Computed values

r2SCAN+rVV10 predicts that a free-standing 2D crystal of PbGeI4 (space group C2/m, no. 12) (3-layer-thick film) has a cleavage energy Ecl of 0.21 J m⁻².
r2SCAN+D3(BJ) predicts that a sheet of Hf2TiS5Se (space group Cm) (3 layers) has a cleavage energy Ecl of 0.39 J m⁻².
r2SCAN+D3(BJ) predicts that a free-standing 2D crystal of Sn2HfSe6 (space group R-3, no. 148) (2-layer-thick film) has a cleavage energy Ecl of 0.31 J m⁻².
rVV10 gives a free-standing 2D crystal of W2TaS3Se3 (space group Cm, no. 8) (2-layer-thick film) a cleavage energy Ecl of 0.52 J m⁻².
rVV10 predicts that a free-standing 2D crystal of ZnSr2O2I2 (space group I4/mmm, no. 139) (2-layer-thick film) has a cleavage energy Ecl of 0.33 J m⁻².
HSE06+D3 gives a sheet of C3NH5Br (space group P-1) (1 layer) a cleavage energy Ecl of 0.23 J m⁻².
r2SCAN+D3(BJ)-ATM predicts that a free-standing 2D crystal of GaInS2Se (space group Cmc21, no. 36) (1L nanosheet) has a cleavage energy Ecl of 0.24 J m⁻².
r2SCAN+D3(BJ) predicts that a free-standing 2D crystal of ordered InTe0.25Se0.375S0.375 (space group Cm, no. 8) (2-layer-thick film) has a cleavage energy Ecl of 0.27 J m⁻².